First-principles data

- strontium copper fluoride (Sr2CuF8) (space group C2/m): SevenNet-0 (machine-learned potential) Hill-averaged shear modulus GH 11.64 GPa, VRH Young's modulus 32.48 GPa, Poisson's ratio (Voigt–Reuss–Hill average) 0.395, longitudinal wave speed cL in a polycrystal 4.195 km s⁻¹, isotropic aggregate VS 1.749 km s⁻¹, Debye characteristic temperature from elastic data 236.2 K
- TiCu5 intermetallic (space group F-43m), +1.5% uniaxial strain along [110]: LDA near-Fermi-level density of states (DOS, window half-width ≈ 0.2 eV) 0.707 states/eV per atom
- α-SnO (space group P4/nmm): r2SCAN (remark: doubtful: so small a gap may close between the k-points) calculated energy gap 0.02 eV; vs expt.: band gap 0.7 eV
- beryllium gallium telluride (BeGa2Te4) (space group I-4): PBEsol average electron effective mass 0.31 m₀
- MnFePtCo intermetallic (space group Imm2): optB88-vdW near-Fermi-level density of states (DOS, window half-width ≈ 0.4 eV) 1.351 states/eV per atom, maximum site-projected spin moment 2.460 μ_B
- ordered Ag2Se0.5S0.5 (space group R-3m): PBEsol cell volume per atom 19.0 Å³ per atom
- ScHfRuIn intermetallic (space group P4mm): SCAN enthalpy of formation -0.67 eV per atom
- Cs2CaZn2S4 (space group C2/m), +1% uniaxial strain along [010]: HSE06 lattice parameter a 15.57 Å, lattice constant b 4.102 Å, lattice parameter c 8.076 Å, ρ_calc 3.835 g/cm³, avg. NN distance rNN 2.654 Å, minimum distance from Zn to its nearest neighbors 2.285 Å